{"formula": "BaCl6HgPb", "sg": "P-31c, trigonal", "xc": "r2SCAN+rVV10", "principal EFG component V_zz at the Hg site [×10²¹ V/m²]": -0.39, "asymmetry parameter of the electric field gradient at Hg": 0.00, "Hg quadrupolar coupling constant C_Q (absolute value) [MHz]": 3.67, "highest ν_NQR(Hg) [MHz]": 1.84}
{"formula": "auric fluoride (AuF3)", "sg": "R-3c, rhombohedral", "xc": "r2SCAN meta-GGA", "principal EFG component V_zz at the Au site [×10²¹ V/m²]": -0.87, "asymmetry parameter of the electric field gradient at Au": 0.00, "Au quadrupolar coupling constant C_Q (absolute value) [MHz]": 11.5, "highest ν_NQR(Au) [MHz]": 5.77}
{"formula": "IrMo4Zr9", "sg": "P63/mmc, hexagonal", "xc": "r2SCAN meta-GGA", "principal EFG component V_zz at the Ir site [×10²¹ V/m²]": 35.9, "asymmetry parameter of the electric field gradient at Ir": 0.00, "Ir quadrupolar coupling constant C_Q (absolute value) [MHz]": 709, "highest ν_NQR(Ir) [MHz]": 354}
{"formula": "BiCa2IrO6", "sg": "R-3, rhombohedral", "xc": "r2SCAN meta-GGA", "principal EFG component V_zz at the Bi site [×10²¹ V/m²]": -0.66}
{"formula": "La2Au2Si3", "sg": "Cmcm", "xc": "r2SCAN meta-GGA", "principal EFG component V_zz at the Au site [×10²¹ V/m²]": 10.2, "asymmetry parameter of the electric field gradient at Au": 1, "Au quadrupolar coupling constant C_Q (absolute value) [MHz]": 135, "highest ν_NQR(Au) [MHz]": 77.6}
{"formula": "AuPd2Zn3", "sg": "P4/mmm, tetragonal", "xc": "r2SCAN meta-GGA", "principal EFG component V_zz at the Au site [×10²¹ V/m²]": 7.76, "asymmetry parameter of the electric field gradient at Au": 0.00}
{"formula": "AuIn3Mg3Ni2", "sg": "P-62m, hexagonal", "xc": "r2SCAN meta-GGA", "principal EFG component V_zz at the Au site [×10²¹ V/m²]": 17.5, "asymmetry parameter of the electric field gradient at Au": 0.00, "Au quadrupolar coupling constant C_Q (absolute value) [MHz]": 231, "highest ν_NQR(Au) [MHz]": 115}
{"formula": "Zr2IrZn16", "sg": "R3m", "xc": "r2SCAN meta-GGA", "principal EFG component V_zz at the Ir site [×10²¹ V/m²]": -4.97, "asymmetry parameter of the electric field gradient at Ir": 0.00, "Ir quadrupolar coupling constant C_Q (absolute value) [MHz]": 98.0, "highest ν_NQR(Ir) [MHz]": 49.0}
{"formula": "CaIrMg3", "sg": "P21/m, monoclinic", "xc": "r2SCAN meta-GGA", "principal EFG component V_zz at the Ir site [×10²¹ V/m²]": 14.8, "asymmetry parameter of the electric field gradient at Ir": 0.38}
{"formula": "Au2RhZn2", "sg": "Cmmm, orthorhombic", "xc": "r2SCAN meta-GGA", "principal EFG component V_zz at the Au site [×10²¹ V/m²]": 15.0, "asymmetry parameter of the electric field gradient at Au": 0.94, "Au quadrupolar coupling constant C_Q (absolute value) [MHz]": 199, "highest ν_NQR(Au) [MHz]": 113}
{"formula": "HgTeTl2", "sg": "R-3m, rhombohedral", "xc": "r2SCAN+rVV10", "principal EFG component V_zz at the Hg site [×10²¹ V/m²]": 6.81, "asymmetry parameter of the electric field gradient at Hg": 0.02, "Hg quadrupolar coupling constant C_Q (absolute value) [MHz]": 63.7, "highest ν_NQR(Hg) [MHz]": 31.9}
{"formula": "BaSrPt2Ga2", "sg": "P-3m1", "xc": "r2SCAN meta-GGA", "principal EFG component V_zz at the Pt site [×10²¹ V/m²]": 23.4, "asymmetry parameter of the electric field gradient at Pt": 0.00}
{"formula": "Ba3Pt2Ag3", "sg": "Cmcm", "xc": "r2SCAN meta-GGA", "principal EFG component V_zz at the Pt site [×10²¹ V/m²]": 21.4, "asymmetry parameter of the electric field gradient at Pt": 0.28}
{"formula": "HgIrBr6", "sg": "C2/m", "xc": "r2SCAN+rVV10", "principal EFG component V_zz at the Hg site [×10²¹ V/m²]": 36.3, "asymmetry parameter of the electric field gradient at Hg": 0.35, "Hg quadrupolar coupling constant C_Q (absolute value) [MHz]": 340, "highest ν_NQR(Hg) [MHz]": 173, "principal EFG component V_zz at the Ir site [×10²¹ V/m²]": -11.8, "asymmetry parameter of the electric field gradient at Ir": 0.65}
{"formula": "As2FeIrRb", "sg": "I-4m2, tetragonal", "xc": "r2SCAN meta-GGA", "principal EFG component V_zz at the Fe site [×10²¹ V/m²]": 0.75}
{"formula": "AuBaMg4Zn2", "sg": "R-3m, rhombohedral", "xc": "r2SCAN meta-GGA", "principal EFG component V_zz at the Au site [×10²¹ V/m²]": 8.68, "asymmetry parameter of the electric field gradient at Au": 0.00}
{"formula": "SrMgPt2Zn", "sg": "I-4m2", "xc": "r2SCAN meta-GGA", "principal EFG component V_zz at the Pt site [×10²¹ V/m²]": -20.1, "asymmetry parameter of the electric field gradient at Pt": 0.55}
{"formula": "AgAuGa", "sg": "P-6m2, hexagonal", "xc": "r2SCAN meta-GGA", "principal EFG component V_zz at the Ag site [×10²¹ V/m²]": -0.19, "principal EFG component V_zz at the Au site [×10²¹ V/m²]": 3.36, "asymmetry parameter of the electric field gradient at Au": 0.00, "Au quadrupolar coupling constant C_Q (absolute value) [MHz]": 44.4, "highest ν_NQR(Au) [MHz]": 22.2}
{"formula": "Au2Ca3Pt7", "sg": "R-3m, rhombohedral", "xc": "r2SCAN meta-GGA", "principal EFG component V_zz at the Au site [×10²¹ V/m²]": -27.0, "asymmetry parameter of the electric field gradient at Au": 0.00, "Au quadrupolar coupling constant C_Q (absolute value) [MHz]": 357, "highest ν_NQR(Au) [MHz]": 178}
{"formula": "Au4SbSr", "sg": "F-43m, cubic", "xc": "r2SCAN meta-GGA", "principal EFG component V_zz at the Au site [×10²¹ V/m²]": -24.9, "asymmetry parameter of the electric field gradient at Au": 0.00, "Au quadrupolar coupling constant C_Q (absolute value) [MHz]": 329, "highest ν_NQR(Au) [MHz]": 164}
{"formula": "IrLa2Zn", "sg": "Amm2, orthorhombic", "xc": "r2SCAN meta-GGA", "principal EFG component V_zz at the Ir site [×10²¹ V/m²]": 23.7, "asymmetry parameter of the electric field gradient at Ir": 0.87, "Ir quadrupolar coupling constant C_Q (absolute value) [MHz]": 468, "highest ν_NQR(Ir) [MHz]": 262}
{"formula": "VIr2Al8", "sg": "Immm", "xc": "r2SCAN meta-GGA", "principal EFG component V_zz at the Ir site [×10²¹ V/m²]": -18.0, "asymmetry parameter of the electric field gradient at Ir": 0.37, "Ir quadrupolar coupling constant C_Q (absolute value) [MHz]": 355, "highest ν_NQR(Ir) [MHz]": 181}
{"formula": "At3Ir", "sg": "C2/m, monoclinic", "xc": "r2SCAN+rVV10", "principal EFG component V_zz at the Ir site [×10²¹ V/m²]": 3.75, "asymmetry parameter of the electric field gradient at Ir": 0.08, "Ir quadrupolar coupling constant C_Q (absolute value) [MHz]": 74.0, "highest ν_NQR(Ir) [MHz]": 37.0}
{"formula": "AgF12Hg6", "sg": "R-3, rhombohedral", "xc": "r2SCAN meta-GGA", "principal EFG component V_zz at the Hg site [×10²¹ V/m²]": -5.43, "asymmetry parameter of the electric field gradient at Hg": 0.82, "Hg quadrupolar coupling constant C_Q (absolute value) [MHz]": 50.8, "highest ν_NQR(Hg) [MHz]": 28.1}